Calculated properties

Q: What does DFT (PBEsol) give for CdHgS2 (P-4m2) (at 8 GPa)?
A: The volume is 22.6 Å³/atom.

Task: estimate the PET-OMAD-S (machine-learned potential) result for Hg4Zn2S3Se3 (P3m1) (-2.25% biaxial strain in the (0001) plane).
Answer: lowest optical phonon at the zone centre (negative if imaginary) 15.63 cm⁻¹

Task: estimate the RPA@r2SCAN result for TaMnFeSn (F-43m).
Answer: formation energy -0.15 eV/atom

Q: What does evGW0@PBEsol give for NaTlCdS2 (C2/m)?
A: The calculated band gap is 2.02 eV.

Task: estimate the DFT-LDA result for In2STe2 (Cc) (remark: doubtful: it includes the strain energy of another functional's geometry).
Answer: formation energy -0.33 eV/atom

Task: estimate the MACE-MPA-0 (machine-learned potential) result for ScLaZnIn (F-43m) (remark: without LO-TO splitting).
Answer: highest zone-center phonon 150 cm-1

Task: estimate the PET-OMAD-S (machine-learned potential) result for CdHg4SeTe4 (R3m).
Answer: formation energy -0.19 eV/atom

Task: estimate the PET-OMat-S (machine-learned potential) result for MoCuNi2 (I4/mmm).
Answer: shear modulus (Hill average) 60.99 GPa, Young's modulus (Hill average) 166.4 GPa, elastic constant C11 240.0 GPa, elastic constant C12 170.1 GPa, elastic constant C13 191.6 GPa and elastic constant C33 255.3 GPa

Task: estimate the HISS result for TiRhCu4 (F-43m).
Answer: calculated band gap 0.00 eV

Q: What does PET-MAD-S 1.6 (machine-learned potential) give for GeTe (Pnma) (remark: doubtful: it includes the strain energy of another functional's geometry)?
A: The energy relative to the R3m structure is 13.85 meV/atom.

Task: estimate the MACE-MPA-0 (machine-learned potential) result for Cd6S3Se2Te (P3m1).
Answer: shear modulus (Hill average) 13.59 GPa, Young's modulus (Hill average) 36.80 GPa, elastic constant C11 59.48 GPa, elastic constant C12 34.87 GPa, elastic constant C13 29.01 GPa and elastic constant C33 73.59 GPa

Q: What does GW (G0W0 from HSE06) give for BaGeAs2O8 (C2/m)?
A: The calculated band gap is 6.49 eV.

Task: estimate the HSE06 hybrid DFT result for MgHgZn2S4 (R3m).
Answer: density 4.551 g/cm³, mean distance to the nearest neighbour 2.390 Å, lattice constant a 3.958 Å, lattice constant c 39.04 Å and mean distance from the Mg site to its 4 nearest neighbours 2.437 Å

Q: What does optB86b-vdW give for RhCu (P4/nmm)?
A: The density of states within about 0.2 eV of the Fermi level is 1.030 states/eV per atom and the mean Fermi velocity is 2.855 10⁵ m/s.

Task: estimate the LDA (VWN) result for Cd2PtAg (Pmmm).
Answer: density of states within about 0.2 eV of the Fermi level 0.326 states/eV per atom and mean Fermi velocity 9.635 10⁵ m/s

Task: estimate the PET-OMAD-S (machine-learned potential) result for Hf3VC4 (Pm-3m).
Answer: bulk modulus 239 GPa